Computed values

r2SCAN+rVV10 gives one Xe atom in OSG (SiCOH) with one methyl group per three Si atoms (modeled as Si₃₀C₁₀O₅₅H₃₀) (at one cell's bottleneck, centred 2.05 Å from the nearest atom of the undisturbed glass, closest contact Xe to H 2.82 Å, at the transition state) (remark: the glass is a bond-switching model) a harmonic wavenumber of the guest with the glass held still (highest mode) of 110 cm-1 and a harmonic wavenumber of the guest with the glass held still (2nd highest mode) of 80 cm-1.